Simulation summary

Within B1WC, ordered BeSi₀.₂₅Ge₀.₇₅P₀.₅Sb₀.₅As [P1] (remark: doubtful: it includes the strain energy of another functional's geometry) is found to have a formation energy referenced to the P1 phases of Be₂Ge₂PSbAs₂ and Be₂Si₂PSbAs₂ of 0.164 meV/atom.